Calculated properties

ErHgSn (P6_3/mmc)
functional: r²SCAN
density: 10.64 g/cm³
energy above competing phases: 15 meV/atom
states at Fermi level: 0.12 per eV per atom

Ca4Nd2Pb2CO (P4/mmm)
functional: r²SCAN
density: 6.00 g/cm³
states at Fermi level: 0.074 per eV per atom

ScSnP2 (R-3m)
functional: r²SCAN
density: 4.60 g/cm³
energy above competing phases: 201 meV/atom
cohesive energy: 4.19 eV/atom
states at Fermi level: 0.44 per eV per atom

LiBa3Nb2O5(BO3)2F (Amm2)
functional: GGA-PBEsol
density: 5.08 g/cm³
energy above competing phases: 43 meV/atom

Cs4GeTe4 (P-43n)
functional: r²SCAN+rVV10
density: 4.26 g/cm³
energy above competing phases: 9 meV/atom
cohesive energy: 2.93 eV/atom

Tl2BaTe2 (R-3m)
functional: rev-vdW-DF2
density: 6.86 g/cm³
energy above competing phases: 15 meV/atom

Ta5Se2 (I4/mmm)
functional: optB86b-vdW
density: 13.43 g/cm³
energy above competing phases: 3 meV/atom
states at Fermi level: 0.64 per eV per atom

Na6NiO4 (Cc)
functional: r²SCAN+U
density: 3.03 g/cm³
energy above competing phases: 22 meV/atom

WP (P-6m2)
functional: r²SCAN
density: 12.34 g/cm³
energy above competing phases: -94 meV/atom
cohesive energy: 6.10 eV/atom
states at Fermi level: 0.36 per eV per atom
experimental value: WP (MnP type, Pnma): density = 12.06 g/cm³ (direct density measurement)

Zr2S3 (R-3)
functional: r²SCAN+rVV10
density: 4.45 g/cm³
energy above competing phases: 51 meV/atom
cohesive energy: 6.08 eV/atom
states at Fermi level: 0.38 per eV per atom
experimental value: Zr2S3 (cubic): density = 4.29 g/cm³ (theoretical density)

CuCdAl3Sb2Te3 (Imm2)
functional: r²SCAN+rVV10
density: 4.98 g/cm³
energy above competing phases: 70 meV/atom
cohesive energy: 3.29 eV/atom

LiCu2InS4 (I-4)
functional: r²SCAN+rVV10
density: 4.00 g/cm³
energy above competing phases: 96 meV/atom
cohesive energy: 3.72 eV/atom
states at Fermi level: 0.73 per eV per atom

CsCo2As2 (I4/mmm)
functional: r²SCAN
density: 6.20 g/cm³
energy above competing phases: -37 meV/atom
cohesive energy: 3.53 eV/atom
states at Fermi level: 0.35 per eV per atom

Cu3Mg2SbO6 (R-3c)
functional: r²SCAN+rVV10
density: 5.40 g/cm³
energy above competing phases: -11 meV/atom
cohesive energy: 4.73 eV/atom

CsInTe2 (I-42d)
functional: r²SCAN+rVV10
density: 4.92 g/cm³
energy above competing phases: 56 meV/atom
cohesive energy: 2.97 eV/atom

CsCuTe (P63/mmc)
functional: r²SCAN+rVV10
density: 5.45 g/cm³
energy above competing phases: 45 meV/atom
cohesive energy: 3.15 eV/atom

SnW3O9 (P6/mmm)
functional: r²SCAN
density: 7.51 g/cm³
energy above competing phases: 47 meV/atom
cohesive energy: 6.15 eV/atom
states at Fermi level: 0.18 per eV per atom

HgSn3SbAs (P2_1/m)
functional: r²SCAN+rVV10
density: 7.90 g/cm³
energy above competing phases: 69 meV/atom
cohesive energy: 2.80 eV/atom
states at Fermi level: 0.40 per eV per atom

Ti3ON3 (I-43m)
functional: r²SCAN
density: 4.49 g/cm³
energy above competing phases: 58 meV/atom
cohesive energy: 6.54 eV/atom
states at Fermi level: 0.20 per eV per atom

AgPdCrO4 (Pnma)
functional: r²SCAN+U
density: 7.26 g/cm³

CdPb2O (I4/mmm)
functional: r²SCAN+rVV10
density: 10.45 g/cm³
energy above competing phases: 48 meV/atom
cohesive energy: 3.21 eV/atom
states at Fermi level: 0.27 per eV per atom

stannite CuZn2GaS4
functional: r²SCAN
density: 4.27 g/cm³
energy above competing phases: 3 meV/atom
cohesive energy: 3.53 eV/atom

Ta2W3Ge2Si8 (C2)
functional: r²SCAN+rVV10
density: 10.12 g/cm³
energy above competing phases: 125 meV/atom
cohesive energy: 6.14 eV/atom
states at Fermi level: 0.26 per eV per atom

KBaHgAs (F-43m)
functional: r²SCAN+rVV10
density: 5.99 g/cm³
energy above competing phases: 40 meV/atom
cohesive energy: 2.52 eV/atom

KYMg2S4 (P-3m1)
functional: r²SCAN
density: 2.59 g/cm³
energy above competing phases: 49 meV/atom
cohesive energy: 4.41 eV/atom

CuPd4O5 (Ama2)
functional: r²SCAN+U
density: 7.79 g/cm³
states at Fermi level: 0.055 per eV per atom

Sr5La2Bi2MgAlO9 (Cmmm)
functional: r²SCAN
density: 5.84 g/cm³
energy above competing phases: 74 meV/atom
cohesive energy: 5.41 eV/atom
states at Fermi level: 0.13 per eV per atom

PbBi3 (R-3m)
functional: r²SCAN+rVV10
density: 10.14 g/cm³
energy above competing phases: 39 meV/atom
cohesive energy: 2.65 eV/atom
states at Fermi level: 0.49 per eV per atom

Co2Ga2TiO8 (C2/m)
functional: r²SCAN+U
density: 5.28 g/cm³
energy above competing phases: 48 meV/atom

NiGe2O5 (R3)
functional: r²SCAN+U
density: 4.98 g/cm³

zinc blende RuC
functional: r²SCAN
density: 8.07 g/cm³
energy above competing phases: 367 meV/atom
cohesive energy: 6.59 eV/atom

MgZnO2 (P3m1)
functional: r²SCAN
density: 4.28 g/cm³
energy above competing phases: 53 meV/atom
cohesive energy: 4.47 eV/atom